Task: estimate the PBEsol on HSE06 geometries result for a Si dangling bond (backed by three Si, a centre of the Pb family) with added NH2 (charge 0; 0.1 Å into the amorphous SiO2 from the interface; nearest its centre are N at 0.2 Å, H at 1.1 Å and H at 1.1 Å) in a stack of Si(001) with an overlayer of SiO2 (model 3) (remark: atoms' shifts narrowly missed their lab check; one small model of the interface).
Answer: defect-induced O 1s BE shift in the initial-state approximation (one atom, 3.4 Å from the defect center) 0.07 eV, defect-induced O 1s BE shift in the initial-state approximation (one atom, 3.5 Å from the defect center) 0.17 eV, defect-induced Si 2p BE shift in the initial-state approximation (one atom, 3.5 Å from the defect center) 0.06 eV, defect-induced O 1s BE shift in the initial-state approximation (one atom, 3.8 Å from the defect center) 0.04 eV, defect-induced Si 2p BE shift in the initial-state approximation (one atom, 3.9 Å from the defect center) 0.06 eV and defect-induced O 1s BE shift in the initial-state approximation (one atom, 3.9 Å from the defect center) -0.02 eV